Computed values

Zr(CH3C(CH2)CH3)Br3 adsorbed on Al-terminated D023-ZrAl3(110) by rev-vdW-DF2 → Zr–H bond length in the adsorbate 2.25 Å, max. C-C bond length (adsorbate) 1.56 Å